First-principles data

ZrO2 (polar orthorhombic Pca2₁) doped with Al on 6.25% of the cation sublattice and charge-balanced by vacancies on 1.56% of O sites, (001) film with εxx = εyy = -3% in the film plane, one Zr30Al2O63 SQS supercell, all polar units switched together via the tetragonal phase; DFT (r2SCAN) (remark: not checked against measurements); polarization reversal barrier 59.8 meV per formula unit; energy difference between the reversed and initial states at fixed dopant positions 42.9 meV per formula unit; spontaneous polarisation along c, taken as half the switched charge 52.0 μC/cm²
wurtzite AlN with 8.33% B on the cation sublattice, (0001) epitaxial film, biaxial strain of -1%, alloy modelled by one Al44B4N48 SQS, spatially uniform P reversal passing through hexagonal BN-like layers; r2SCAN+rVV10 (remark: not checked against measurements); polarization reversal barrier 462.1 meV per formula unit; energy difference between the reversed and initial states at fixed dopant positions 0.0 meV per formula unit